Calculated properties

According to r²SCAN, Tb2PBr2 (P-3m1) (remark: 4f moments left out) has a magnetic moment of 0.00 μB per atom. According to r2SCAN+rVV10, CsDyZnTe3 (Cmcm) (remark: 4f moments left out) has a magnetic moment of 0.00 μB per atom.